First-principles data

## (1 0 0) ScMnSi surface (space group P4/nmm, no. 129), 7.5 Å film
HSE results
D(E) averaged from about 0.2 eV below to about 0.2 eV above E_F: 0.415 states/eV per atom
spin polarisation of the electronic states near the Fermi level: 0.56 %
maximum spin magnetic moment on a single atom: 3.639 Bohr magnetons

## (0 1 0) TiW2AgAl5 surface (space group Fmm2, no. 42), 6.7 Å film
GGA-PBEsol results
D(E) averaged from about 0.2 eV below to about 0.2 eV above E_F: 0.845 states/eV per atom

## Ca5Ag4Zn (space group P4/mmm)
r²SCAN+rVV10 results
D(E) averaged from about 0.2 eV below to about 0.2 eV above E_F: 0.696 states/eV per atom

## LaCuGe2 (space group Cmcm, no. 63)
HSE results
D(E) averaged from about 0.2 eV below to about 0.2 eV above E_F: 0.198 states/eV per atom